DFT results

Within ωB97X-D3(BJ), the product complex for the gas-phase ligand-exchange reaction RuHCl₃ + SiH₄ → RuH₂Cl₂ + SiH₃Cl (singlet) is found to have a total Hirshfeld charge on the first reactant's atoms of -0.28 e.